Simulation summary

compound	space group	system	method	remark	result
YPdCu	Cmcm	(130) surface	the study of adsorption in HSE06+D4 (starting from r²SCAN's structures)	-	E_ads(C) from HSE06+D4 2.96 eV; adsorption energy E_ads of CH₃ calculated using HSE06 with the D4 dispersion correction 0.38 eV; HSE06+D4 adsorption energy difference ΔE_C* − ΔE_CH₃* 2.58 eV
Cu5As2	Ibam	(110) surface	r2SCAN	-	r2SCAN molecular adsorption energy of H₂O -0.57 eV
Sc₈C₅	R3̄m	-	r²SCAN+rVV10	-	volume per atom 16.1 Å^3/atom
Cu3Au-type InMg₃	-	(211) face	r2SCAN	-	surface energy 0.73 J/m2
Rh₄FeSi₂	R3̄m	-	r2SCAN	the magnetic order is undecided	total magnetic moment per atom 0.61 Bohr magnetons per atom
Hf₃ScN₄	Pm3̄m	B interstitial defect	r2SCAN	-	change in total cell magnetisation on addition of one boron atom 0.00 Bohr magnetons
ZnCu₂GeTe₃S	Cm	-	the study of doping limits (r²SCAN+rVV10, against HSE06's band edges)	-	n-type Fermi-level pinning position below the conduction band edge 0.20 eV; E_pin(p-type) − E_VBM -0.29 eV; min(n-type doping limit below CBM, p-type doping limit above VBM) -0.29 eV
BiGeTe3	R-3	-	r2SCAN	-	computed bandgap 0.76 eV
AlGa₂InO₆	C2/m	-	r²SCAN+rVV10	-	volume per atom 10.9 Å^3/atom
beta-ZrNI	-	-	r²SCAN+rVV10	-	formation energy per atom -1.65 eV atom⁻¹
NiMg₇Li₈Rb₈O₁₆	Cm	-	r2SCAN	-	volume per atom 13.9 Å^3/atom
Ba₂GeP₂	P2₁/c	-	r²SCAN+rVV10	-	total magnetic moment per atom 0.00 Bohr magnetons per atom
GaLaSe₂	Pm	(010) face	r²SCAN+rVV10	a learned potential puts a cut that couldn't be used 0.07 J/m² lower	electron affinity (semilocal DFT) 3.98 eV; E_vac − E_VBM (semilocal DFT) 4.63 eV
Cu₂BaO₂	I4₁/amd	-	HSE06 with spin-orbit coupling where it matters, at 300 K	-	n-type DOS effective mass md* at the HSE06 level 0.42 m_0
Al₇YN₈	Cm	-	r2SCAN	-	modulus of rigidity (G) 93 GPa; Young's modulus 240 GPa
Zn₂Ca₂As₃	C2/m	-	r2SCAN	-	bulk modulus K 60 GPa